cobalt disilicide (CoSi2) (space group Fm-3m), point defect P_{i}, P on the Co site with the host atom pushed off it, p(P2) = 1 bar, assuming no compound formation / RPBE on rescaled r2SCAN geometries (remark: not checked against measurements) / common logarithm of the equilibrium P-to-host atom ratio in solid solution at 100 °C -10.3 / common logarithm of the equilibrium P-to-host atom ratio in solid solution at 400 °C -7.7 / common logarithm of the equilibrium P-to-host atom ratio in solid solution at 800 °C -6.4
dititanium nitride (Ti2N) (space group P42/mnm), point defect P_{i}, P on the N site with the host atom pushed off it, p(P2) = 1 bar, assuming no compound formation / r2SCAN+rVV10 on rescaled r2SCAN geometries (remark: not checked against measurements; the lowest interstitial has a host atom off its site, which may take a high barrier to reach; in the undisturbed crystal it would dissolve less, bind to vacancies more strongly and perhaps move faster) / common logarithm of the equilibrium P-to-host atom ratio in solid solution at 800 °C -2.4
titanium(III) nitride (TiN) (space group Fm-3m), point defect P_{i}, P on the N site with the host atom pushed off it, p(P2) = 1 bar, assuming no compound formation / PBEsol on rescaled r2SCAN geometries (remark: not checked against measurements; the small cell strains the interstitial, raising its energy) / common logarithm of the equilibrium P-to-host atom ratio in solid solution at 100 °C -102.1 / common logarithm of the equilibrium P-to-host atom ratio in solid solution at 400 °C -58.5 / common logarithm of the equilibrium P-to-host atom ratio in solid solution at 800 °C -38.3